UAg2Cl6 [P321] by r²SCAN+rVV10 -> bulk elastic modulus 45 GPa
wurtzite LiI by PBE -> bulk elastic modulus 15 GPa [expt.: LiI (NaCl structure, Fm-3m): bulk modulus = 16.84 GPa (Murnaghan fit to 45 kbar, piston displacement compression)]
Pb2InPt2 [P63/mmc] by r2SCAN -> bulk elastic modulus 94 GPa
ZrVSi [P4/nmm] by PBE -> bulk elastic modulus 156 GPa
GdAu4Si2 [Cmmm] by PBE -> bulk elastic modulus 111 GPa
Nb6SbTe [Pm-3] by r2SCAN -> bulk elastic modulus 181 GPa
Ir3W2B5 [Imm2] by r2SCAN -> bulk elastic modulus 324 GPa
TiBH [R-3m] by PBE -> bulk elastic modulus 198 GPa
GaEuSi [P63/mmc] by r2SCAN -> bulk elastic modulus 65 GPa
ZnSr2TeO6 [P21/c] by r2SCAN -> bulk elastic modulus 139 GPa
SnCdTl2Te4 [I-42m] by r²SCAN+rVV10 -> bulk elastic modulus 27 GPa
CaRu2B2 [Fddd] by r2SCAN -> bulk elastic modulus 162 GPa
Pt3Cs2S4 [Fmmm] by r²SCAN+rVV10 -> bulk elastic modulus 32 GPa
AlCsGe3O8 [P-1] by r²SCAN+rVV10 -> bulk elastic modulus 128 GPa
EuRbO2 [R-3m] by r2SCAN -> bulk elastic modulus 78 GPa
LaOHSe [P4/nmm] by r2SCAN -> bulk elastic modulus 26 GPa